Simulation summary

Formula  Space group  Theory  Calculated band gap [eV]
La4Zn3O4TeSe2S2  I-4m2  evGW0  3.0
BiTaTi  P4/nmm  r²SCAN  0.0
Pt4Pd5Cr2Mg  P4/mmm  r²SCAN  0.0
Ti2Hf2Na2O9  P-3c1  r²SCAN  4.5